First-principles data

quartz (O2Si) in P3221, no. 154, (K_i + C_Si) complex, charge +1, atom: C with 4 O at 1.36 to 1.43 Å and 1 K at 2.95 Å, part of the defect / PBEsol ΔSCF on r²SCAN geometries (remark: such values missed their lab check) / C 1s core-level binding energy shift relative to substitutional C on the Si site in charge state 0 0.93 eV